HSE06 ΔSCF on r2SCAN+rVV10 geometries run on bare (010) β-Ga2O3, Cl atom (in BCl2; bonded to B, and to Ga of the surface) of reacted BCl3 (split into BCl2 (on Ga and O) and Cl (on Ga)), coverage 0.73 per nm² (remark: not checked against measurements; the surface is metastable, as it has a lower form; other products may be lower) finished: chemical shift ΔEb of the chlorine 2p3/2 binding energy relative to chlorine bonded to boron in BCl3 vapour = -1.09 eV